Computed values

Q: What does RPBE give for nickel at the Σ19 (331)[1-10] symmetric tilt grain boundary in face-centered cubic copper (areal solute density 1/1.11 nm⁻²) (remark: the same calculation in r2SCAN missed its lab check)?
A: The solute segregation energy to the lowest-energy site from a substitutional site in bulk Cu (negative if bound) is -0.04 eV.